DFT results

| Formula | Space group | Functional | Directionally averaged hole effective mass (harmonic mean) [m0] |
|---|---|---|---|
| La3O4Br | P4/mmm | TASK | 1.828 |